DFT results

compound; symmetry; theory; remark; result
Os2Al3 intermetallic; I4/mmm; r2SCAN; -; compression modulus 220 GPa
Rb2SiS3; C2/m; AFQMC on cohesion (against r²SCAN); -; AFQMC correction to E_coh 0.08 eV atom⁻¹
ordered Zr1.5Ti0.5Cu; P4mm; the RPA on formation and cohesion (on r²SCAN's orbitals); from hcp Zr and hcp Ti; ACFDT-RPA formation energy -0.12 eV atom⁻¹
Ti6PtAu; Pm-3; r2SCAN; -; "shear modulus 74 GPa; Young's modulus E 191 GPa"
Ba3AlO; Pm-3m; r2SCAN; -; net spin moment 0.15 μB/atom
CeGa2H2 (cerium gallium hydride); P-3m1; r2SCAN; -; "crystal density 6.64 g cm⁻³; energy relative to the most stable decomposition products -17 meV per atom; atomisation energy per atom 3.40 eV atom⁻¹; N(EF) 0.21 per eV per atom"
TcFe3Si8; P4/mmm; r2SCAN; the magnetic order is undecided; net spin moment 0.00 μB/atom
ZrTi2H4 (zirconium titanium hydride); Fd-3m; PBEsol; -; volume per atom 9.4 Å³ per atom